formula & system & functional & remark & minimum segregation energy over all sites, relative to the most stable bulk Cu site (negative if bound) [eV] \\
\hline
F solute at the Cu Σ5(310)[001] STGB (fcc) & 1.24 solute atoms per nm² & DFT-r2SCAN & this method missed its lab check & -1.10 \\